Computed values

- monoclinic Co$_{4}$HfSi$_{4}$V$_{3}$ (space group Pm, #6): SevenNet-0 (machine-learned potential) volume 13 Å³ per atom
- triclinic IrLi$_{3}$O$_{4}$ (space group P-1, #2), neutral point defect Ir$_{Li}$ (site 2 of 2), 32-atom cell: AM05 total magnetic moment per cell 0.011 μB, maximum local spin moment 0.003 μB
- rhombohedral AmF$_{2}$O$_{2}$Rb (space group R-3m, #166), (11-20) surface plane, 4.2 Å film: HSE12s ionization potential 6.6 eV
- V2MoB4 (space group Immm), (100) surface, 6.0 Å film: r²SCAN+SOC mean density of states in a window of roughly ±0.2 eV centred on E$_{F}$ 0.491 states/eV per atom
- Ti2C (space group I41/amd), Gd substituting for Ti, 1 in 16: HSEsol mean density of states in a window of roughly ±0.4 eV centred on E$_{F}$ 0.369 states/eV per atom, spin polarization near the Fermi level -3.08 %, total magnetic moment per cell 7.843 μB, maximum local spin moment 7.041 μB
- monoclinic Al$_{3}$B$_{5}$N$_{5}$P$_{3}$ (space group Cm, #8), neutral point defect Vac$_{B}$ (site 1 of 5), 32-atom cell, from the pure elements: HSE06+D3(BJ) (remark: doubtful: it includes the strain energy of another functional's geometry) E$_{f}$ 4.4 eV
- hexagonal AlCo$_{5}$ (space group P-62m, #189), (10-10) surface plane, 11.2 Å film: r2SCAN work function Φ 4.5 eV
- Li2BrI (space group Cm), (010) surface, 4.3 Å film: r²SCAN+D3(BJ)-ATM electron affinity (EA) 1.7 eV